Computed values

Li6NpO6 (No. 166) / r²SCAN+U / formation enthalpy -2.49 eV per atom
CaCo2Mn4O12 (No. 5) / r²SCAN+U+rVV10 / formation enthalpy -1.82 eV per atom
RbHgGa2I8 (No. 147) / r²SCAN+rVV10 / formation enthalpy -0.66 eV per atom
Ba3EuBr4F4 (No. 99) / r²SCAN+rVV10 / formation enthalpy -3.43 eV per atom
MgPt4Al3 (No. 51) / r2SCAN / formation enthalpy -1.00 eV per atom
Ca2MgSn (No. 123) / r2SCAN / formation enthalpy -0.47 eV per atom
CuFeAlO4 (No. 91) / r²SCAN+U / formation enthalpy -1.98 eV per atom
LaCu3Ga2 (Cmmm) / r2SCAN / formation enthalpy -0.40 eV per atom
K3AuBi2 (C2/c) / r²SCAN+rVV10 / formation enthalpy -0.44 eV per atom
KTl2MoCl6 (No. 166) / r²SCAN+U+rVV10 / formation enthalpy -1.44 eV per atom
La2NiIr (P21/m) / r2SCAN / formation enthalpy -0.56 eV per atom
RbPd2Se3 (No. 164) / r²SCAN+rVV10 / formation enthalpy -0.68 eV per atom